Computed values

PBEsol gives NiZn5O6 [#156] (+2% (0001) biaxial strain) an atomic volume of 11.9 Å³/atom.
rigid-ion Morse (force field) predicts that ZrTiO4 [Pmn21] has an atomic volume of 19.3 Å³/atom.